- h-boron nitride, B$_{\mathrm{N}}$ center, net spin 1 μB at charge +1 and 0 μB at charge 0: HISS (remark: such values missed their lab check) vertical PL energy, conduction band electron captured by the defect at q = +1 3.79 eV, vertical photoionization energy for electron emission from charge state 0 6.24 eV, vertical photoionisation energy for hole release from charge state +1 2.47 eV
- cubic nickel (Fm-3m), freestanding [110]-oriented nanowire, 0.99 nm in diameter,, 18 atoms per repeat: r²SCAN on rescaled PBEsol geometries (remark: this method missed its lab check on elements' work functions) Φ 4.55 eV
- bare Ge(100)-p(2×2), buckled-dimer reconstruction, reaction AlMe2* → AlMe* + Me* (further dissociation; following AlMe3 → AlMe2* + Me*; the grafted Al is bonded to two Ge of the surface), 1.28 nm² cell: rev-vdW-DF2//r²SCAN+rVV10 (remark: not checked against measurements) activation energy 0.73 eV, activation energy of the reverse reaction 0.83 eV
- substrate-free ZrO$_2$ film 6 cation layers thick, cut parallel to the (101) plane of the tetragonal P42/nmc crystal, indexed on a 3.6 × 3.6 × 5.2 Å cell, bare, doped with 1 Ca for Zr and 1 O vacancy per 45 Å² cell, dopants in the outermost cation layer: r²SCAN+rVV10 (remark: not checked against measurements; the k-mesh can miss a band edge) depth of the valence band maximum below the vacuum level of the face near the dopants 6.46 eV, ionization energy at the surface far from the dopants 6.99 eV, electron affinity E$_{ea}$ of the film face nearer the dopant atoms 2.35 eV, surface electron affinity on the side of the slab furthest from the dopant atoms 2.89 eV, calculated band gap (counting any surface states) 4.10 eV
- HfSiO4 (I41/amd), P on Si's site next to Si on Hf's site, in its lowest form at each charge: HSE06 (remark: not checked against measurements) shift of the defect formation energy on -1.5% hydrostatic volume change, q = -1, Fermi level pinned at the valence band maximum 152 meV, shift of the defect formation energy on +1.5% hydrostatic volume change, q = -1, Fermi level pinned at the valence band maximum -172 meV, ΔE$_{form}$ (-2% biaxial strain, (001) plane, q = -1, E$_F$ at VBM) 267 meV, ΔE$_{form}$ (+2% biaxial strain, (001) plane, q = -1, E$_F$ at VBM) -390 meV, ΔE$_{form}$ (-1% strain, uniaxial stress ∥ [100], q = -1, E$_F$ at VBM, most stable orientation) 65 meV, ΔE$_{form}$ (+1% strain, uniaxial stress ∥ [100], q = -1, E$_F$ at VBM, most stable orientation) -90 meV
- P diffusion along the bcc Mo Σ3[1-10](112) STGB: r²SCAN (remark: this method missed its lab check) migration energy of the P–vacancy pair on Mo sites along [1-10] 1.62 eV, migration energy of the P–vacancy pair on Mo sites along [11-1] 1.54 eV, diffusion barrier of the P interstitial or interstitialcy along [1-10] 1.29 eV, diffusion barrier of the P interstitial or interstitialcy along [11-1] 1.56 eV
- diffusion of the pair of substitutional Si and a vacancy on Al sites along the coincidence interface of Al3Sc(111) with Ta-terminated WC-type TaN(0001), matched at 1:4 surface cells, rotated by 0°, TaN strained by -1.6% and -1.6%: PBEsol (remark: the same calculation in r2SCAN missed its lab check; an idealized interface) E$_{segr}$ vs the same defect in bulk Al$_3$Sc (<0 = bound) -0.02 eV
- [SrBr(H$_2$O)$_6$]⁺(aq), pentagonal bipyramidal, singlet: B3LYP-D4/C-PCM with no outer waters Sr–Br bond length 3.031 Å, d$_{min}$(Sr–OH2) 2.580 Å, longest Sr–OH2 bond length 2.612 Å
- (Mg,Mo)-codoped HfO$_2$ in the non-polar Pbcn phase, with Mg on 6.25% and Mo on 6.25% of cation sites, stress-free, one quasi-random Hf28Mg2Mo2O64 cell: r²SCAN+rVV10 (remark: not checked against measurements) smallest of the three pseudocubic lattice parameters 4.877 Å, intermediate edge length of the pseudocubic cell 5.183 Å, maximum pseudocubic lattice parameter 5.704 Å
- La$_2$Si$_2$O$_7$ with an amorphous structure, reaction Si-O + H2S → Si-SH + H-O of one molecule with one Si-O bond, at one 1.65 Å bond picked for a low transition state, with the attacked Si bonded to 4 O, and the leaving O to 1 Si and 2 La at angles of 96° and 108° to the bond, in the product: r²SCAN+rVV10 (remark: a learned potential made the glass; other bonds change too; the molecule falls apart with no barrier; the attacked bond doesn't fully break) q$_{Bader}$(attacked Si) 3.17 e, net Bader charge on the departing O -1.52 e, AIM charge on the sulfur atom from the reactant molecule -0.62 e, net atomic charge of the transferred H from Bader analysis 0.68 e
- wurtzite aluminum nitride, Pd$_{\mathrm{Al}}$ center, charge +2, spin 1/2, about Cs symmetry, nucleus: Al with 4 N at 1.86 to 1.94 Å, 3.14 Å from the atom with the most spin, mean of 4 alike: DD-PBE0 on HSE06 geometries quadrupole coupling constant C$_Q$(²⁷Al) 7.69 MHz, ∫(ρ↑ − ρ↓) dV over the atom's Voronoi cell 0.000 electrons
- polar orthorhombic (Pca21) Hf0.75Zr0.25O2 with Mg on 6.25% of the cation sites and compensating vacancies on 3.12% of the O sites, stress-free, one quasi-random Hf23Zr7Mg2O62 cell, uniform polarization reversal through the tetragonal structure: HSE06 on r²SCAN+rVV10 geometries calculated band gap (at the transition state) 5.66 eV
- elementary step cod* + O* → cyclo[CH$_2$CH$_2$CHCHCH$_2$CHCHCH]* + OH* on the Pt(111) surface, cod: 1,5-cyclooctadiene: harmonic transition-state theory on rev-vdW-DF2 (remark: this method missed its lab check on barriers) lg(k$_f$/s⁻¹) at 200 °C, site-normalised, unit coverages 3.7, lg(k$_f$/s⁻¹) at 300 °C, site-normalised, unit coverages 5.3, lg(k$_f$/s⁻¹) at 400 °C, site-normalised, unit coverages 6.5, common logarithm of the rate constant of the back reaction in s⁻¹ per site, at 300 °C and unit coverages 2.4
- a parallel bilayer of GaSe-type AlS sliding from AbbA BccB to AbbA CaaC stacking, sites lettered from the bottom, anions in capitals: LDA (remark: not checked against measurements) fixed lattice constant (a = a$_{monolayer}$) 3.513 Å, change in the vacuum-to-vacuum electric potential difference, top minus bottom -17.9 mV, reversible 2D polarisation P$_⊥$ (half the absolute change in perpendicular dipole moment per unit area) 0.079 pC/m, barrier to relative in-plane translation of the layers 11.10 meV per unit cell, barrier height per unit area along the sliding path 1.038 meV Å⁻², peak interlayer shear stress τ$_{max}$ 260 MPa
- baddeleyite-type hafnia, (Nb$_{\mathrm{Hf}}$ + F$_{\mathrm{O}}$) complex, charge -1, spin 1/2, on the O site with 3 Hf at a mean 2.08 Å, about C1 symmetry, nucleus: O with 3 Hf at 2.12 to 2.20 Å and 1 Nb at 2.28 Å, 2.28 Å from the atom with the most spin: r²SCAN on HSE06 geometries (remark: this charge is never the stable one) ¹⁷O quadrupole coupling constant -0.93 MHz, ∫(ρ↑ − ρ↓) dV over the atom's Voronoi cell 0.045 electrons
- Mn diffusion along the Σ27 (115)[1-10] symmetric tilt grain boundary in fcc Cu: PBEsol (remark: the same calculation in r2SCAN missed its lab check) energy of Mn in the substitutional position above its ground-state configuration there 0.00 eV, substitutional manganese–copper vacancy pair energy relative to the most stable manganese state there 0.97 eV, relative energy of the Mn interstitial or interstitialcy, referenced to the most stable Mn state there 1.60 eV
- amorphous In-Ga-Zn-O (In:Ga:Zn = 1:2:1), O atom (bonded to 1 In, 2 Ga and 1 Zn at 1.88 to 2.32 Å), defect-free, quenched sample 7: r²SCAN (remark: such values missed their lab check; a learned potential made the glass) ¹⁷O QCC (C_Q) 3.19 MHz, electric field gradient asymmetry parameter 0.74
- non-crystalline In-Ga oxide of metal composition In:Ga = 1:5, O atom (bonded to 2 In and 2 Ga; 3.36 Å from the defect) at interstitial H (charge -1; as H on metal; nearest metals Ga at 1.5 Å, In at 2.3 Å, Ga at 2.3 Å, Ga at 3.5 Å and Ga at 3.5 Å): r²SCAN (remark: not checked against measurements; a learned potential made the glass; usually not the lowest form at this charge; includes a lasting rearrangement of the glass; without the cell's charged background, about 0.2 eV higher per unit of positive charge; with the core hole its sign may differ) O 1s binding energy shift in the initial-state approximation, relative to the O mean in the pristine film 0.37 eV, change in the atom's initial-state O 1s binding energy on introducing the defect -0.26 eV
- SiF2I2* → SiFI2* + F* step on ZrSi2(021) with Si termination and axes c < a < b: optB88-vdW//rev-vdW-DF2 (remark: not checked against measurements) reaction energy relative to isolated adsorbed species, without coadsorbate interactions -0.89 eV
- α-Al2O3 (R-3c), Bi on Al's site, charge -1, spin 1/2, about C3 symmetry, nucleus: Al with 6 O at 1.85 to 2.00 Å, 4.65 Å from the atom with the most spin, mean of 3 alike: r²SCAN on HSE06 geometries (remark: the isotropic part lacks core polarization) isotropic component of the aluminum-27 hyperfine interaction 8.63 MHz, axial part b of the aluminum-27 hyperfine interaction (A∥ = A$_{iso}$ + 2b) 0.64 MHz
- monoclinic ZrO$_2$(-111) bearing 4.5 bridging OH per nm² (hydroxylated), reaction O-H* + AlMe2(OiPr) → O-AlMe(OiPr)* + CH4 (first ligand exchange), 1.33 nm² cell: HSE06-D3(BJ)//r²SCAN+rVV10 (remark: not checked against measurements; includes a rearrangement of the surface) energy change on reactant adsorption (adsorbed minus separated) -3.40 eV
- tetragonal (P4mm) BaTiO$_3$(001) sandwiched between short-circuited Cr(001) electrodes, 17 cation planes thick, ending in BaO, bcc Cr strained to fit the film, started as one domain, polarity named as it started: PBEsol on r²SCAN+rVV10 geometries (remark: the same calculation in HSE06 missed its lab check; the film split into two opposed domains, so its polarization and field are only means; carriers spilled into the film in r2SCAN+rVV10, so barriers and fields reflect a pinned band edge, not the interface; rough, as the potential in the film isn't linear) electron barrier Φ$_e$ at the interface with negative bound polarization charge -0.48 eV, electron barrier Φ$_e$ at the interface with positive bound polarization charge -0.49 eV, Φ$_p$ (P pointing away from the interface) 2.23 eV, φ$_{Bp}$ at the interface where P points from the film into the electrode 2.24 eV
- non-crystalline SiO$_2$ carrying 4.1 OH per nm² of surface, Sb atom (in ClSb; bonded to Cl, and to 2 O of the surface) of the adsorbed product of the step O-H* + O-SbCl2* → (O)2SbCl* + HCl (earlier: SbCl3 binds at O-H and loses Cl as HCl), coverage 0.69 per nm²: r²SCAN on r²SCAN+rVV10 geometries (remark: one small patch, and a learned potential made the glass; the surface is metastable, as it has a lower form; the product may have lower forms; less sure, as electrons probably drifted into a level that the hole pulls down) Bader charge on Sb in the core-hole state, including the charge of the hole 2.26 e, number of electrons gained by the adsorbate on core-hole formation from Bader analysis, which overestimates the charge transfer 0.38
- 4H-silicon carbide, interstitial H atom paired with a vanadium dopant on a Si site, on the quasi-cubic site of Si, net spin 1 μB at charge +1 and 2 μB at charge 0: HISS (remark: from an extrapolated curve; such barriers missed their lab check, and real ones can be far lower) classical hole trapping barrier from configuration-coordinate potential energy curves, defect charge 0 before capture 0.48 eV
- cubic Mg$_3$CdTe$_4$ (P-43m), Cr$_{\mathrm{i}}$ center, an ordered alloy: r²SCAN+rVV10 Cr–Te nearest-neighbour bond length for charge +2 2.74 Å, Cr–Te nearest-neighbour bond length for charge +1 2.81 Å, Cr–Cd nearest-neighbour bond length for charge 0 2.67 Å
- non-crystalline In-Ga oxide of metal composition In:Ga = 1:1, In atom (bonded to 5 O; 3.60 Å from the defect) at interstitial H (charge -1; as H on metal; nearest metals In at 1.8 Å, In at 2.1 Å, Ga at 2.7 Å, In at 3.2 Å and Ga at 3.4 Å): r²SCAN (remark: such values missed their lab check, which had only other elements; a learned potential made the glass; usually not the lowest form at this charge; includes a lasting rearrangement of the glass) nuclear quadrupole interaction constant C_Q(¹¹⁵In) 196 MHz, electric field gradient asymmetry parameter 0.27
- non-crystalline In-Ga oxide of metal composition In:Ga = 1:2, O atom (bonded to 2 In and 1 Ga; 3.63 Å from the defect) at interstitial H (charge -1; as H on metal; nearest metals Ga at 1.6 Å, In at 1.9 Å, Ga at 2.9 Å, Ga at 3.3 Å and In at 3.6 Å): r²SCAN (remark: such values missed their lab check; a learned potential made the glass; usually not the lowest form at this charge) ¹⁷O QCC (C_Q) 5.20 MHz, electric field gradient asymmetry parameter 0.11
- oxygen interstitial in low-density a-InGaZnO$_4$ with a density of 5.53 g cm⁻³, at a site where it rests at charge 0 as a peroxide ion, with O bonded to Zn at 1.96 Å, In at 2.13 Å, and O bonded to In at 2.18 Å, In at 2.24 Å, In at 2.33 Å: DD-PBE0 (remark: a learned potential made the glass; not checked against measurements, and a related check on crystals missed; a single hole may be bound too weakly; one site in one model; includes a lasting rearrangement of the glass) effective electron correlation energy (U) -0.90 eV
- O_i near the a-Al$_2$O$_3$/a-InGaZnO$_4$ interface, 3.0 Å into the amorphous InGaZnO4 from interface 2, bonded to 1 In + 1 O + 1 Zn at charge 0, bonded to 1 Al + 2 In + 1 Zn at charge -2: HISS (remark: one site in one model; includes a wider rearrangement of the stack; not converged with the cell's size; its depth differs with its charge; the same calculation in HSE06 missed its lab check) effective correlation energy U_eff at charge state -1 -1.11 eV
- monoclinic Al$_7$BN$_8$ (Cm), Ir$_{\mathrm{Al}}$ center, an ordered alloy, on the 4b site with 4 N neighbours at a mean 1.90 Å: r²SCAN Ir–N nearest-neighbour bond length for charge -1 2.08 Å, Ir off-site displacement, q = -1 0.41 Å, Ir–N nearest-neighbour bond length for charge -2 2.11 Å, Ir off-site displacement, q = -2 0.51 Å, Ir–N nearest-neighbour bond length for charge -3 2.11 Å, Ir off-site displacement, q = -3 0.58 Å
- Si$_3$H$_8$* → SiH$_3$SiH$_2$SiH$_2$* + H* on the Si-terminated Mo$_3$Si(110) surface with 3.0 CO/nm² preadsorbed, 1.35 nm² cell: RPBE//rev-vdW-DF2 activation barrier for the back reaction starting from separately adsorbed products 0.19 eV, TS energy vs. gas-phase reactant -0.66 eV, ΔE$_{TS}$ relative to the clean surface (gas-phase reference for both) 0.12 eV
- bixbyite indium(III) oxide, Tc$_{\mathrm{In}}$ center, on the In site with 6 O neighbours at a mean 2.18 Å, net spin 2 μB at charge +2 and 3 μB at charge +1, in a metastable form at charge +2: DD-r²SCAN (remark: such values missed their lab check) relaxation energy in charge state +2, from the equilibrium geometry of charge state +1 0.90 eV, Huang–Rhys S of the final charge state +2 after a vertical transition at the geometry of charge state +1 17, energy of the effective phonon mode at charge +2, 1D configuration coordinate for the +2/+1 transition 47 meV, relaxation energy in charge state +1, from the equilibrium geometry of charge state +2 0.98 eV, Huang–Rhys S of the final charge state +1 after a vertical transition at the geometry of charge state +2 19, energy of the effective phonon mode at charge +1, 1D configuration coordinate for the +2/+1 transition 47 meV